Simulation summary

With DFT (PBEsol), we obtain for trigonal LiLaAg2P2 (P-3m1) a formation energy per atom of -0.8 eV/atom.

Calculations on triclinic GaSbSSe3 (P1) with HSE06 hybrid DFT yield a V/N of 30 Å3/atom.

Calculations on monoclinic AlBN2 (Cm) with HSE06 hybrid DFT yield a calculated bandgap of 4.3 eV.

With r2SCAN meta-GGA, we obtain for tetragonal CrRh4CuGa2 (P4/mmm) a formation energy per atom of -0.5 eV/atom.